First-principles data

## Al(CH3)3 adsorbed on Al-terminated Al3Ti(110) precovered with 3.6 CH3CH(CH3)O per nm², 1.4 nm² cell
r²SCAN+rVV10//rev-vdW-DF2 results
remark: the same calculation in rev-vdW-DF2 missed its lab check on clean surfaces; an adsorbed state may be short-lived
binding energy to the surface (negative if bound): -0.44 eV

## Mo3Al in Pm-3n, Cu on Al's site, rich limits set by the pure elements or spontaneous vacancies, ignoring other compounds
optB86b-vdW on r²SCAN geometries results
remark: not checked against measurements
heat of solution of bulk copper at the Mo-rich limit: 0.42 eV
heat of solution of bulk copper at the Al-rich limit: 1.33 eV

## reactant complex of the gas-phase oxidative addition Rh(C2H4)Cp + HF → RhH(C2H4)CpF, S = 0
PBE0-D3(BJ)//ωB97X-D3(BJ) results
remark: not checked against measurements
enthalpy minus the summed enthalpies of the isolated reactants, all at 298 K: -23.0 kJ/mol

## N2O* → N2* + O* on Ru(0001) with 1.9 chd per nm², 1.59 nm² cell, chd: 1,3-cyclohexadiene
harmonic transition-state theory on RPBE//rev-vdW-DF2 results
log10 of the forward rate constant in s⁻¹ at 200 °C: 11.3
log10 of the forward rate constant in s⁻¹ at 300 °C: 11.6
log10 of the forward rate constant in s⁻¹ at 400 °C: 11.9
base-10 logarithm of the per-site reverse rate constant in s⁻¹ at 300 °C and unit coverages: -13.2
log10 of the probability of reaction per impinging gas molecule at 300 °C, provided the layer does not block it: -1.7

## 4H-SiC(0001) with a monolayer of H (one on each outermost Si atom), etch step (*C)3Si• + BCl3(g) → (*C)3SiCl + BCl2(g) (the dangling bond taking Cl from BCl3), 0.98 nm² surface cell
rev-vdW-DF2//r²SCAN+rVV10 results
remark: not checked against measurements; on the hexagonally stacked one of this polytype's two terraces
adsorption energy ΔE_ads of the unreacted species (more negative = more strongly bound): -0.31 eV
energy of reaction for infinitely separated reactants and products: 0.30 eV
relative energy of the adsorbed product state (separated reactants = 0): 0.05 eV
desorption energy of the gas-phase product: 0.25 eV

## theta-Al2O3, N on the O site next to F on the O site, charge +1, spin 1/2, on the O site with 3 Al at a mean 1.83 Å and the O site with 3 Al at a mean 1.79 Å, about C1 symmetry, nucleus: O with 3 Al at 1.73 to 1.90 Å, 2.84 Å from the atom with the most spin
PBEsol on HSE06 geometries results
isotropic ¹⁷O hyperfine constant A_iso: -3.77 MHz
anisotropic ¹⁷O hyperfine coupling constant b (A∥ = a + 2b): -5.73 MHz
eQV_zz/h at the ¹⁷O nucleus: 3.27 MHz
N↑ − N↓ in the atom's Voronoi cell: 0.035 electrons

## CuAu-I ordered InGaAs2 in P-4m2, C on As's site next to C on As's site, an ordered alloy, in its lowest form at each charge
DD-r²SCAN results
remark: not checked against measurements
relaxation volume in charge state +2 with the Fermi level at the valence band maximum: -6.3 Å^3
V_rel (q = +2, E_F = CBM): 25.6 Å^3
dΔE_f/dε for (001) in-plane biaxial strain (positive in tension), q = +2, ε_F = 0 at the VBM: -48 meV/%
minimum strain derivative of the defect formation energy over orientations, uniaxial tension along [100] of the tetragonal cell, charge state +2, Fermi level at the VBM: -47 meV/%
max. dE_f/dε over orientations (uniaxial stress ∥ [100], tetragonal cell, tensile ε > 0, q = +2, E_F = E_VBM): 0 meV/%

## polar orthorhombic (Pca21) Hf0.5Zr0.5O2 with La on 6.25% of the cation sites, compensating vacancies on 1.56% of the O sites and uncompensated vacancies on 3.12% of the O sites, stress-free, one quasi-random Hf15Zr15La2O61 cell, uniform polarization reversal with oxygen crossing the cation planes, through Pbcm
DFT (r2SCAN) results
remark: not checked against measurements
activation barrier for ferroelectric switching: 133.8 meV per formula unit
energy of the switched state relative to the initial state, with the dopant sites unchanged: 13.3 meV per formula unit
P_sp (half the switching charge along c): 64.7 μC cm⁻²

## cubic TiRu in Pm-3m, In impurity, element-rich limits at μ_i = μ_i(pure element) or where a vacancy formation energy reaches zero, other compounds neglected
DFT (r2SCAN) results
remark: this method missed its lab check; this route is in doubt
equilibrium activation energy Q for diffusion via Ru vacancies in the Ru-rich limit, measured from its lowest-energy site: 9.74 eV
equilibrium E_a for Ti-vacancy-assisted diffusion from the ground-state site, Ru-rich: 4.83 eV
equilibrium E_a for Ru-vacancy-assisted diffusion from the ground-state site, Ti-rich: 5.32 eV
equilibrium activation energy Q for diffusion via Ti vacancies in the Ti-rich limit, measured from its lowest-energy site: 7.20 eV

## the reaction CH3NH2* → CH3NH* + H* on Al-terminated Ni2Al3(10-11)
rev-vdW-DF2 results
length of the breaking N-H bond in the transition state: 1.51 Å
modulus of the imaginary harmonic frequency of the transition structure on a rigid slab: 1215 cm-1
net Bader charge on the adsorbate in the activated complex: -0.90 e
E_ZPE(TS) − E_ZPE(IS): -0.24 eV

## CHC(C)O adsorbate on the Al/Ru-terminated RuAl(110) facet
optB88-vdW//rev-vdW-DF2 results
remark: the same calculation in rev-vdW-DF2 missed its lab check
ΔE_f (vs. CH4(g), H2O(g), H2(g)): 4.32 eV

## Si, substitutional Ga atom next to a substitutional Au atom, charge +1, spin 1/2, about Cs symmetry, nucleus: Si with 3 Si at 2.33 to 2.37 Å and 1 Au at 2.44 Å, 4.09 Å from the atom with the most spin, mean of 2 alike
PBEsol on HSE06 geometries results
N↑ − N↓ in the atom's Voronoi cell: 0.058 electrons

## gas-phase ligand exchange MoCp2Cl2 + AlH3 → MoHCpCl2 + AlH2Cp
PBE0-D3(BJ)//ωB97X-D3(BJ) results
remark: not checked against measurements; a lower saddle may exist
enthalpy of the transition state at 298 K relative to the separated reactants for step 1 of 2 on the triplet pathway: -2.2 kJ/mol

## protonolysis reaction SiHCl2N(CH3)2(g) + HCl(g) → SiCl3N(CH3)2(g) + H2(g)
ωB97X-D3(BJ) results
Si–H bond distance (reacting bond, first reactant): 1.47 Å
Mayer bond order of the reacting Si-H bond in the first reactant: 0.95
q_Hirshfeld(Si) in the first reactant: 0.37 e
internuclear distance of the reacting H–Cl bond in the second reactant: 1.28 Å
Mayer bond order of the second reactant's reacting hydrogen–chlorine bond: 0.99

## Ga-Zn-O in the amorphous phase (Ga:Zn at. ratio 2:1), O atom (bonded to 2 Ga and 1 Zn; 3.63 Å from the defect) at interstitial H (charge +1; as a hydroxyl; nearest metals Ga at 2.4 Å, Ga at 2.4 Å, Ga at 2.6 Å, Ga at 2.9 Å and Ga at 2.9 Å)
LAK on r²SCAN geometries results
remark: such values missed their lab check; a learned potential made the glass; includes a lasting rearrangement of the glass
nuclear quadrupole coupling constant C_Q of ¹⁷O: 5.94 MHz

## bilayer of a-HfO2 on top of a-In3GaZn2O8, N on O's site with added H (charge +6; 1.2 Å into the amorphous In3GaZn2O8 from the interface; nearest its centre are H at 1.2 Å, N at 1.2 Å and O at 1.3 Å) in a stack
PBEsol on HSE06 geometries results
remark: atoms' shifts narrowly missed their lab check; one small model of the interface; includes a wider rearrangement of the stack; atoms move off their sites
change in initial-state O 1s binding energy caused by the defect at one atom 1.3 Å from its centre: 2.91 eV
change in initial-state O 1s binding energy caused by the defect at one atom 1.8 Å from its centre: 1.57 eV
change in initial-state O 1s binding energy caused by the defect at one atom 2.5 Å from its centre: 2.40 eV
change in initial-state Zn 2p binding energy caused by the defect at one atom 2.5 Å from its centre: 0.62 eV
change in initial-state O 1s binding energy caused by the defect at one atom 2.8 Å from its centre: 1.14 eV
change in initial-state Hf 4f binding energy caused by the defect at one atom 3.0 Å from its centre: 1.31 eV

## hydroxylated α-cristobalite SiO2(101) (single silanols, 4.9 OH/nm²), surface O atom (bonded to H and Si, and to Y of the adsorbate; donating an H bond to O; 0.1 Å below the adsorbate-free surface's top heavy atom) beside the adsorbed product of the step O-Y(C5H5)2* + O3 → O-Y(C5H5)(C5H5O3)* (earlier: YCp3 binds at O-H and loses Cp as CpH), θ = 0.61 nm⁻²
r²SCAN on r²SCAN+rVV10 geometries results
remark: the product may have lower forms
Bader charge on O in the ground state: -1.49 e
Bader charge of O with the core hole (hole charge included): -0.92 e

## protonolysis reaction PtClI(CO)2(g) + HI(g) → PtI2(CO)2(g) + HCl(g)
PW6B95-D3(BJ)//ωB97X-D3(BJ) results
remark: the same calculation in ωB97M-V missed its lab check on transition metals' reaction enthalpies
reaction enthalpy ΔH_r (298 K): -51.4 kJ/mol

## the reaction Ir(CH2CHCH2)(CO)3* → Ir(CH2CHCH)(CO)3* + H* on Ir(211) precovered with 2.2 CH2CHCH2 per nm², 1.82 nm² cell
RPBE//rev-vdW-DF2 results
TS energy vs. gas-phase reactant: -0.16 eV

## amorphous indium gallium zinc oxide with an atomic ratio of In:Ga:Zn = 2:1:3, Zn atom (bonded to 4 O at 1.92 to 2.03 Å), non-defective cell, melt-quench realization 5
HSE06 on r²SCAN geometries results
remark: such values missed their lab check; a learned potential made the glass
⁶⁷Zn quadrupolar coupling constant C_Q: 23.8 MHz

## amorphous In-Ga-Zn oxide (In:Ga:Zn = 2:3:1), Ga atom (bonded to 4 O; 3.35 Å from the defect) at interstitial H (charge -1; as H on metal; nearest metals Ga at 1.6 Å, In at 1.9 Å, Ga at 2.9 Å, In at 3.3 Å and Ga at 3.4 Å)
LAK on r²SCAN geometries results
remark: such values missed their lab check; a learned potential made the glass; usually not the lowest form at this charge; includes a lasting rearrangement of the glass
⁷¹Ga NMR quadrupolar coupling parameter C_Q: 30.4 MHz

## Ge(111):H, one H on each top Ge atom, after substituting Cl for 2.4 H per nm², 1.25 nm² surface cell
rev-vdW-DF2//r²SCAN+rVV10 results
remark: r2SCAN+rVV10 missed its lab check on level shifts
shift of the vacuum level from the unmodified surface, relative to the potential deep in the slab: 0.81 eV

## amorphous Y2O3, reaction Y-O + NH3 → Y-NH2 + H-O of one molecule with one Y-O bond, at one 2.12 Å bond picked for a low transition state, with the attacked Y bonded to 5 O, and the leaving O to 4 Y at angles of 96°, 98° and 160° to the bond, with the molecule beside it, before it reacts
r²SCAN+rVV10 results
remark: a learned potential made the glass; other bonds change too
Bader charge on the attacked Y atom: 2.20 e
q_Bader(leaving O): -1.43 e
Bader charge on the N atom of the molecule: -1.49 e
Bader charge of the transferred hydrogen: 0.47 e

## bare (010) surface of NiSi (space group Pnma, b < a and b < c), surface Ni atom (bonded to 4 Si, and to N of the adsorbate; 0.4 Å above the adsorbate-free surface's top heavy atom) beside intact adsorbed Ta(NMe2)5, θ = 0.44 nm⁻²
RPBE ΔSCF on r²SCAN+rVV10 geometries results
remark: its lab check passed, but had no case like this; the thin slab distorts; the surface is metastable, as it has a lower form; at best metastable, as a reacted form is lower
binding energy offset of the nickel 2p3/2 photoemission peak from the substrate's own peak: -0.78 eV

## reaction Ge(OH)2F-GeH3 + H2O (Ge-Ge cleavage, aqueous, Ge cluster model), in neat water with 3 additional explicit waters, associative route
ωB97M-V/SMD//B3LYP-D4 results
remark: this method missed its lab check; the change with temperature is unreliable; ωB97M-V's barriers for Ge and SiGe are far above those from measured etch rates
Gibbs free energy barrier at 80 °C (largest rise from the reactants or any preceding minimum): 173.0 kJ/mol
log₁₀(k_TST/s⁻¹) per bond (pure H₂O, 80 °C): -12.7
Gibbs free energy barrier at 160 °C (largest rise from the reactants or any preceding minimum): 186.9 kJ/mol
log₁₀(k_TST/s⁻¹) per bond (pure H₂O, 160 °C): -9.6

## ZrHfO4 in Pc, Ga on the Hf site next to C on the O site, polar orthorhombic phase, Hf and Zr in alternate (001) planes, charge 0, spin 1/2, on the O site with 2 Hf and 1 Zr at a mean 2.11 Å, about C1 symmetry, nucleus: O with 1 Ga at 1.95 Å and 2 Zr at 2.02 to 2.10 Å, 2.96 Å from the atom with the most spin
DD-PBE0 on HSE06 geometries results
remark: this charge is never the stable one
isotropic ¹⁷O hyperfine constant A_iso: -7.86 MHz
anisotropic ¹⁷O hyperfine coupling constant b (A∥ = a + 2b): -2.69 MHz
N↑ − N↓ in the atom's Voronoi cell: 0.018 electrons

## monoclinic ZrO2 in P21/c, Sc on Zr's site next to a vacancy of O, charge +2, spin 1/2, on the O site with 3 Zr at a mean 2.09 Å, about C1 symmetry, nucleus: Zr with 7 O at 2.03 to 2.27 Å, 2.22 Å from the atom with the most spin
DD-PBE0 on HSE06 geometries results
N↑ − N↓ in the atom's Voronoi cell: -0.009 electrons

## GaAs, Ga on the As site next to B on the Ga site, q = -1, S = 1/2, approximate Cs symmetry
PBEsol on HSE06 geometries results
total spin population on the As atoms: 0.45 electrons
total spin population on the B atoms: 0.00 electrons
total spin population on the Ga atoms: 0.55 electrons

## amorphous form of In2O3, In atom (bonded to 6 O; 3.77 Å from the defect) at an O vacancy with one H 2.1 Å away (charge -1; as H on metal; the missing O was bonded to 3 In; the metals nearest to the vacant site are In at 1.6 Å, In at 1.8 Å, In at 2.1 Å, In at 3.6 Å and In at 3.8 Å)
LAK on r²SCAN geometries results
remark: such values missed their lab check, which had only other elements; a learned potential made the glass; it may ionize in a larger cell; metals trap two of the electrons, and in HSE06 such forms are almost never as stable as charge +1
C_Q(¹¹⁵In): 149 MHz

## amorphous Ga-Zn oxide (Ga:Zn = 1:1), O atom (of a hydroxyl; neighbours Ga at 1.87 Å (which has 4 O), Zn at 2.00 Å (4 O); H at 0.966 Å; 0.97 Å from the defect) at interstitial H (charge +1; as a hydroxyl; nearest metals Ga at 2.4 Å, Zn at 2.6 Å, Ga at 3.2 Å, Zn at 3.4 Å and Zn at 3.6 Å), 1 eV broadening, energy scale calibrated to ZnO's measured peak
r²SCAN with half a core hole results
remark: such values missed their lab check; a learned potential made the glass; includes a lasting rearrangement of the glass
photon energy at which the O K-edge absorption cross section first reaches 0.25 Mb: 534.49 eV
intensity-weighted mean energy of the O K-edge absorption (528–548 eV): 540.05 eV
position of the 1st of 3 absorption peaks at the O K edge: 536.8 eV
energy of the 2nd of 3 peaks in the O K-edge XANES: 538.5 eV
energy of the 3rd of 3 peaks in the O K-edge XAS spectrum: 546.7 eV

## GaN, interstitial Be next to As on the N site, charge +2, atom: Ga with 3 N at 1.89 to 2.02 Å, 1 As at 2.26 Å and 1 Be at 2.58 Å, 2.3 Å from the defect
r²SCAN ΔSCF results
remark: such values missed their lab check, which had only other elements
Ga 2p XPS chemical shift relative to the defect-free host: 0.88 eV
Ga 2p BE shift due to initial-state effects, relative to the perfect lattice: 1.16 eV
final-state term of the Ga 2p CLS (referenced to the defect-free bulk): -0.28 eV

## hexagonal AlV2C in P63/mmc, Mn on the Al site
DFT (r2SCAN) results
magnetic moment on the Mn atom: 3.58 μ_B
defect relaxation volume: 1.1 Å^3
d_min(Mn-V): 2.74 Å
d_min(Mn-Al): 2.83 Å